Task: estimate the PET-OMAD-S (machine-learned potential) result for a freestanding sheet of Sn$_{4}$S$_{5}$Se$_{3}$ (+2.4% in-plane biaxial strain).
Answer: energy relative to the unstrained cell 11.13 meV/atom and mean in-plane stress, positive in tension 1.772 N/m